Compound & System & Method & Remark & Result \\
\hline
a Si vacancy near the interface of SiO2 on Si0.5Ge0.5(001) strained to Si & 4.9 Å into the Si0.5Ge0.5 from interface 1, at a site bonded to 2 Ge + 2 Si & HSE & one site in one model & net spin moment (charge state -2) 0.00 μB; shortest distance across the vacancy, Si-Ge (charge state -2) 2.69 Å \\
oxidative-addition intermediate in the homogeneous gas reaction between W(CO)5 and GeH4 that produces WH(GeH3)(CO)5 & singlet state, after bond formation but before bond cleavage & PBE0-D3(BJ)//ωB97X-D3(BJ) & not checked against measurements & enthalpy at 298 K relative to the separated reactants -93.6 kJ/mol \\
AlN (aluminium nitride) & C(Al), total magnetic moment 1 μB for q = 0 and 0 μB for q = -1 & HISS & such values missed their lab check & relaxation energy (charge 0, from the geometry of charge -1) 1.83 eV; Huang Rhys factor (charge 0, from the geometry of charge -1) 36; effective phonon energy (charge 0, along the 0/-1 configuration coordinate) 48 meV; relaxation energy (charge -1, from the geometry of charge 0) 1.72 eV; Huang Rhys factor (charge -1, from the geometry of charge 0) 21; effective phonon energy (charge -1, along the 0/-1 configuration coordinate) 80 meV \\
O vacancy near the Al2O3/In-terminated InP(001) interface & 3.5 Å into the amorphous Al2O3 from interface 1, the upper cation-terminated (001) face of InP against Al2O3, at a site bonded to 3 Al & TASK & one site in one model; shallow levels aren't counted; includes a wider rearrangement of the stack; a lower structure may be missing & stable charge with the Fermi level at the VBM of InP 2 e; stable charge with the Fermi level at the CBM of InP 0.00 e \\